With N12, we obtain for Cs2PtF4BrCl (I4mm) (remark: doubtful: the cell and its end members may not have kept one structure) a mixing energy relative to Cs$_{2}$PtF$_{4}$Cl$_{2}$ and Cs$_{2}$PtF$_{4}$Br$_{2}$ in the I4/mmm structure of 0.961 meV per atom.